DFT results

FeGa4Al (I4/mcm) (+2% uniaxial strain along [110]) was studied in MACE-MPA-0 (machine-learned potential), where its average volume per atom equals 15.6 Å3/atom.
Within rVV10, C$_{6}$H$_{14}$N$_{2}$Te$_{10}$ (P-1, #2) (-0.8% uniaxial deformation along [100]) is found to have an average volume per atom of 17.8 Å3/atom.
GaAs5Se6Te3 (P3m1) (+1.5% biaxial strain in the (0001) plane) was studied in rev-vdW-DF2, where its average volume per atom equals 24.8 Å3/atom.
GeS$_{6}$Sn$_{2}$ (R-3, #148) was studied in rev-vdW-DF2, where its average volume per atom equals 21.9 Å3/atom.